First-principles data

[HSE06] Na diffusing along the O-Si(IV)-O linkage in vitreous SiO2 (model A, around site 90, Si-O-Si bridging angles 141° and 158°): migration barrier = 0.92 eV
[HSE06 (VASP, on relaxed structures, force limit: 0.02, mesh: 3, test path: True)] Ga jump along Si(0)-Si(II)-O in model E of the Si(110)–SiO2 interface (entry no. 32, Si-Si distance 2.33 Å, Si-O-Si angle 138°): migration barrier = 0.66 eV